First-principles data

aqueous cleavage of the Si-O bond of Si(OH)2-O in the ring Si(OH)2O(SiH2O)4 (a cluster model of SiO2) by water, 3 additional explicit water molecules, pure water, associative mechanism by ωB97M-V/SMD//B3LYP-D4 (remark: this method missed its lab check; in ωB97M-V/SMD it lies below a neighboring minimum, so is no barrier from that side) => Gibbs energy of the second transition state relative to the separated reactants (2 H transfers, 25 °C) 78.3 kJ/mol, Gibbs energy of the third transition state relative to the separated reactants (H transfer, 25 °C) 73.0 kJ/mol, Gibbs energy of the fourth transition state relative to the separated reactants (Si-O breaks, 25 °C) 68.5 kJ/mol